Simulation summary

Formula  Space group  Theory  Result
Ag₁₁Sb₃  Amm2, orthorhombic  r²SCAN  nearest neighbours (Ag–Ag) 2.89 Å; nearest neighbours (Ag–Sb) 2.96 Å
Ta3Mn8Al  P3m1  r²SCAN  nearest neighbours (Mn–Mn) 2.36 Å; nearest neighbours (Mn–Al) 2.81 Å; nearest neighbours (Ta–Mn) 2.81 Å
TaNi₆Sn  P4/mmm, tetragonal  r²SCAN  nearest neighbours (Ni–Ni) 2.54 Å; nearest neighbours (Ta–Ni) 2.54 Å; nearest neighbours (Ni–Sn) 2.59 Å
RbLaCuO₃  C2/m, monoclinic  r²SCAN  nearest neighbours (Cu–O) 1.92 Å; nearest neighbours (La–O) 2.44 Å; nearest neighbours (Rb–O) 2.86 Å
Ba3SnTa2O9  P-3m1  r²SCAN  nearest neighbours (Ta–O) 1.91 Å; nearest neighbours (Sn–O) 2.38 Å; nearest neighbours (Ba–O) 2.89 Å
CePa4O10  I4/mmm  r²SCAN  nearest neighbours (Pa–O) 2.29 Å; nearest neighbours (Ce–O) 2.44 Å
KBaHg4  Imm2  r²SCAN  nearest neighbours (Hg–Hg) 3.03 Å; nearest neighbours (K–Hg) 3.49 Å; nearest neighbours (Ba–Hg) 3.54 Å
La₂ScPd₄Si₃  P4̄m2, tetragonal  r²SCAN  nearest neighbours (Pd–Si) 2.45 Å; nearest neighbours (Sc–Pd) 2.63 Å; nearest neighbours (La–Si) 3.27 Å
Rb3PaGe2Te6  C2/m  r²SCAN+rVV10  nearest neighbours (Pa–Te) 3.01 Å; nearest neighbours (Ge–Te) 3.03 Å; nearest neighbours (Rb–Te) 3.62 Å
RbMo₃Se₃  P6₃/m, hexagonal  r²SCAN  nearest neighbours (Mo–Se) 2.63 Å; nearest neighbours (Rb–Se) 3.61 Å
HfTi₂Ir₃  P4/mmm, tetragonal  r²SCAN  nearest neighbours (Ti–Ir) 2.64 Å; nearest neighbours (Hf–Ir) 2.89 Å
ScPtGaSi  C2/m, monoclinic  r²SCAN  nearest neighbours (Si–Si) 2.42 Å; nearest neighbours (Pt–Si) 2.49 Å; nearest neighbours (Ga–Ga) 2.57 Å; nearest neighbours (Sc–Pt) 2.77 Å
Cs₂OsOCl₅  I4mm, tetragonal  r²SCAN+rVV10  nearest neighbours (Os–O) 1.80 Å; nearest neighbours (Os–Cl) 2.34 Å; nearest neighbours (Cs–Cl) 3.47 Å
C₁₃H₁₁F₆N₄P  P2₁/m, monoclinic  r²SCAN+rVV10  nearest neighbours (C–H) 1.07 Å; nearest neighbours (C–N) 1.32 Å; nearest neighbours (P–F) 1.61 Å
C₁₄H₁₁F₂N₃S  P1̄, triclinic  r²SCAN+rVV10  nearest neighbours (C–H) 1.08 Å; nearest neighbours (C–N) 1.16 Å; nearest neighbours (C–F) 1.35 Å; nearest neighbours (C–C) 1.38 Å; nearest neighbours (C–S) 1.74 Å
BaSn2S3  Pm  r²SCAN+rVV10  nearest neighbours (Sn–S) 2.43 Å; nearest neighbours (Ba–S) 3.08 Å
Na₄EuSi₂Se₆  C2, monoclinic  r²SCAN+rVV10  nearest neighbours (Si–Se) 2.28 Å; nearest neighbours (Na–Se) 2.95 Å; nearest neighbours (Eu–Se) 3.06 Å
HfMnRhIr  F4̄3m, cubic  r²SCAN  nearest neighbours (Hf–Ir) 2.74 Å; nearest neighbours (Hf–Rh) 2.74 Å; nearest neighbours (Mn–Rh) 2.74 Å
potassium hypophosphite  C2/c, monoclinic  r²SCAN  nearest neighbours (H–P) 1.42 Å; nearest neighbours (P–O) 1.51 Å; nearest neighbours (K–O) 2.73 Å
SrErNpO₆  P3̄1c, trigonal  r²SCAN  nearest neighbours (Np–O) 2.01 Å; nearest neighbours (Er–O) 2.23 Å; nearest neighbours (Sr–O) 2.56 Å
Ag₂SnF₇  C2/c, monoclinic  r²SCAN  nearest neighbours (Sn–F) 1.99 Å; nearest neighbours (Ag–F) 2.18 Å
C5H6N2NiO6  P-1  r²SCAN+U+rVV10  nearest neighbours (O–H) 0.97 Å; nearest neighbours (N–H) 1.02 Å; nearest neighbours (C–H) 1.08 Å; nearest neighbours (C–O) 1.25 Å; nearest neighbours (N–N) 1.32 Å; nearest neighbours (C–N) 1.34 Å
Ba₂YAlSe₅  P1̄, triclinic  r²SCAN+rVV10  nearest neighbours (Al–Se) 2.34 Å; nearest neighbours (Y–Se) 2.80 Å; nearest neighbours (Ba–Se) 3.22 Å
Zr2BiSb  P63/mmc  r²SCAN+rVV10  nearest neighbours (Zr–Sb) 2.86 Å; nearest neighbours (Zr–Bi) 3.04 Å
Na₂CuSiS₄  I4̄, tetragonal  r²SCAN  nearest neighbours (Si–S) 2.13 Å; nearest neighbours (Cu–S) 2.28 Å; nearest neighbours (Na–S) 2.73 Å
Li₂AgVS₄  P4̄2m, tetragonal  r²SCAN+rVV10  nearest neighbours (V–S) 2.17 Å; nearest neighbours (Li–S) 2.41 Å; nearest neighbours (Ag–S) 2.50 Å
La₅AlGe₂  I4/mcm, tetragonal  r²SCAN  nearest neighbours (Ge–Ge) 2.79 Å; nearest neighbours (La–Ge) 3.14 Å; nearest neighbours (La–Al) 3.37 Å
Cs₄NaCd₃F₁₂  Im3̄m, cubic  r²SCAN  nearest neighbours (Cd–F) 2.14 Å; nearest neighbours (Na–F) 2.33 Å; nearest neighbours (Cs–F) 3.16 Å
Cs₂U₃S₈  C2/m, monoclinic  r²SCAN+rVV10  nearest neighbours (U–S) 2.59 Å; nearest neighbours (Cs–S) 3.42 Å
HfFe₈Al₃  P3m1, trigonal  r²SCAN  nearest neighbours (Fe–Fe) 2.35 Å; nearest neighbours (Fe–Al) 2.71 Å; nearest neighbours (Hf–Fe) 2.83 Å
Rb₄Ce₃DyS₈  R3̄m, rhombohedral  r²SCAN+rVV10  nearest neighbours (Dy–S) 2.79 Å; nearest neighbours (Ce–S) 2.86 Å; nearest neighbours (Rb–S) 3.32 Å
Cs₆OBr₄  R3̄c, rhombohedral  r²SCAN+rVV10  nearest neighbours (Cs–O) 2.86 Å; nearest neighbours (Cs–Br) 3.55 Å